DFT results

[hybrid DFT (HSE06)] W₂MoGe₂Si₄ in I4mm, neutral W_Mo, 36-atom supercell: density of states within about 0.4 eV of the Fermi level = 0.087 states/eV per atom
[r2SCAN+SOC] Ta3WTi2C6 in P-1, neutral Ti vacancy, 24-atom cell: density of states within about 0.4 eV of the Fermi level = 0.268 states/eV per atom
[DFT (LDA)] Mo₃ReSe₈ in Imm2, As_Se (site 4 of 4), substituted fraction x = 1/16: density of states within about 0.4 eV of the Fermi level = 0.221 states/eV per atom
[DFT (r2SCAN)] pseudobrookite MgTi₂O₅, C_O (next to 2 Mg and 2 Ti), substituted fraction x = 1/30: substitution energy = 9.08 eV